DFT results

Pt4SrP6 (space group C2/c, no. 15) | HSE06 + SOC | undoped Seebeck coefficient (600 K): -178 μV/K | undoped Seebeck coefficient (900 K): -143 μV/K
HgMg2Te3 (space group Cc, no. 9) | r2SCAN | refractive indices for light polarised (along b): 2.550 | refractive indices for light polarised (at θ = 87° from z and φ = 0° from x): 2.558 | refractive indices for light polarised (at θ = 3° from z and φ = 180° from x): 2.593